scalar-relativistic r2SCAN run on pair of neutral Xe and Os atoms in vacuum, lowest electronic state found, positive if the Os end is positive finished: electric dipole moment at an internuclear distance of 0.4 Å = 0.53 D, electric dipole moment at an internuclear distance of 0.45 Å = 0.73 D, electric dipole moment at an internuclear distance of 0.5 Å = 0.47 D, electric dipole moment at an internuclear distance of 0.6 Å = -3.68 D, electric dipole moment at an internuclear distance of 0.7 Å = -5.04 D, electric dipole moment at an internuclear distance of 0.8 Å = -5.13 D
rev-vdW-DF2 run on gaseous W(C9H12)(CO)3 (C9H12 has SMILES [CH2-]CCC[c-]1cccc1), from the crystal with space group P21/c, 4 formula units per primitive cell finished: dipole moment = 5.36 D, d_avg(W–C) = 2.234 Å
ωB97X-D3(BJ) run on gaseous InH(CH3)2 finished: dipole moment = 0.66 D
ωB97X-D3(BJ) run on gaseous IrH(SiHCl2)Cp finished: dipole moment = 2.97 D
PBE0-D3(BJ) run on gaseous BMe2(OEt) finished: dipole moment = 1.32 D, HOMO energy level = -8.06 eV, computed frontier orbital energy gap = 7.84 eV, zero point energy = 390.0 kJ mol⁻¹, molar entropy under standard conditions of pressure, 298 K = 375 J/(mol K), harmonic frequency of the mode with the highest IR intensity = 1373 cm^-1
ωB97X-D3(BJ) run on gaseous MoH(NHSi(NH2)3)(MeCp)(CO)(NO) finished: dipole moment = 3.61 D
scalar-relativistic r2SCAN run on pair of neutral Be and Cr atoms in vacuum, lowest electronic state found, positive if the Cr end is positive finished: electric dipole moment at an internuclear distance of 1.3 Å = 2.71 D, electric dipole moment at an internuclear distance of 1.4 Å = 2.85 D, electric dipole moment at an internuclear distance of 1.5 Å = 2.84 D, electric dipole moment at an internuclear distance of 1.6 Å = 2.77 D, electric dipole moment at an internuclear distance of 1.8 Å = 1.47 D, electric dipole moment at an internuclear distance of 2 Å = 1.60 D
scalar-relativistic r2SCAN run on pair of neutral He and Sb atoms in vacuum, lowest electronic state found, positive if the Sb end is positive finished: electric dipole moment at an internuclear distance of 0.1 Å = -0.19 D, electric dipole moment at an internuclear distance of 0.125 Å = -0.22 D, electric dipole moment at an internuclear distance of 0.15 Å = -0.23 D, electric dipole moment at an internuclear distance of 0.2 Å = -0.20 D, electric dipole moment at an internuclear distance of 0.25 Å = -0.23 D, electric dipole moment at an internuclear distance of 0.3 Å = -0.28 D
ωB97M-V without VV10//ωB97X-D3(BJ) run on gaseous Y(SH)3, name: tris(sulfanyl)yttrium finished: dipole moment = 0.09 D
ωB97M-V without VV10//ωB97X-D3(BJ) run on gaseous AsMe3, name: trimethylarsine finished: dipole moment = 0.86 D
scalar-relativistic r2SCAN run on pair of neutral K and Zn atoms in vacuum, lowest electronic state found, positive if the Zn end is positive finished: electric dipole moment at an internuclear distance of 1.1 Å = -5.79 D, electric dipole moment at an internuclear distance of 1.2 Å = -6.22 D, electric dipole moment at an internuclear distance of 1.3 Å = -6.52 D, electric dipole moment at an internuclear distance of 1.4 Å = -6.73 D, electric dipole moment at an internuclear distance of 1.5 Å = -6.86 D, electric dipole moment at an internuclear distance of 1.6 Å = -6.93 D
ωB97X-D3(BJ) run on gaseous Mo(SiH2ClO)ClF4 finished: dipole moment = 3.69 D
PBE0-D3(BJ) run on gaseous SiI3CH3 finished: electric dipole moment = 1.56 D, HOMO energy level = -7.51 eV, computed HOMO-LUMO gap (E_LUMO − E_HOMO) = 5.65 eV, zero-point vibration energy = 105.6 kJ mol⁻¹, molar entropy in the standard state at 298 K = 404 J/(mol K)
ωB97M-V without VV10//ωB97X-D3(BJ) run on gaseous ReMe4, name: tetramethylrhenium finished: dipole moment = 0.00 D
rev-vdW-DF2 run on gaseous GaC12H27O3, the monomer of Ga2(OtBu)6, from the crystal with space group P-1, 1 formula unit per primitive cell, hypothetical packing copied from the In analogue, an ordered model of a disordered crystal finished: dipole moment = 0.00 D, lowest harmonic frequency = 21 cm^-1
rev-vdW-DF2 run on gaseous Ir(C8H8)(C5H5) (C8H8 has SMILES C1=CC=CC=CC=C1), from the crystal with space group P21/c, 4 formula units per primitive cell, hypothetical packing copied from the Co analogue finished: dipole moment = 1.43 D, d_avg(Ir–C) = 2.201 Å
ωB97M-V without VV10//ωB97X-D3(BJ) run on gaseous GeN, name: germanium mononitride finished: dipole moment = 3.20 D
ωB97M-V without VV10//ωB97X-D3(BJ) run on gaseous ZrCl4(PMe3), name: tetrachloro(trimethylphosphine)zirconium finished: dipole moment = 6.35 D
scalar-relativistic r2SCAN run on pair of neutral Ni and In atoms in vacuum, lowest electronic state found, positive if the In end is positive finished: electric dipole moment at an internuclear distance of 1.3 Å = -0.90 D, electric dipole moment at an internuclear distance of 1.4 Å = 0.74 D, electric dipole moment at an internuclear distance of 1.5 Å = 0.61 D, electric dipole moment at an internuclear distance of 1.6 Å = 0.44 D, electric dipole moment at an internuclear distance of 1.8 Å = 0.08 D, electric dipole moment at an internuclear distance of 2 Å = -0.28 D
PBE0-D3(BJ) run on gaseous HiPr-amd, HiPr-amd: N,N'-diisopropylacetamidine finished: electric dipole moment = 2.30 D, HOMO energy level = -6.11 eV, computed HOMO-LUMO gap (E_LUMO − E_HOMO) = 5.83 eV, zero-point vibration energy = 669.3 kJ mol⁻¹, molar entropy in the standard state at 298 K = 468 J/(mol K)
ωB97X-D3(BJ) run on gaseous IrClF5 finished: dipole moment = 1.96 D
scalar-relativistic r2SCAN run on pair of neutral Na and Cl atoms in vacuum, lowest electronic state found, positive if the Cl end is positive finished: electric dipole moment at an internuclear distance of 0.9 Å = -1.21 D, electric dipole moment at an internuclear distance of 1 Å = -1.30 D, electric dipole moment at an internuclear distance of 1.1 Å = -1.79 D, electric dipole moment at an internuclear distance of 1.2 Å = -2.74 D, electric dipole moment at an internuclear distance of 1.3 Å = -3.97 D, electric dipole moment at an internuclear distance of 1.4 Å = -5.10 D
PBE0-D3(BJ) run on gaseous ReO3Et finished: dipole moment = 3.55 D, HOMO energy level = -9.42 eV, computed frontier orbital energy gap = 6.66 eV, zero point energy = 196.9 kJ mol⁻¹, molar entropy under standard conditions of pressure, 298 K = 366 J/(mol K), harmonic frequency of the mode with the highest IR intensity = 1026 cm^-1
ωB97X-D3(BJ) run on gaseous Ru(EtCp)Cl finished: dipole moment = 4.42 D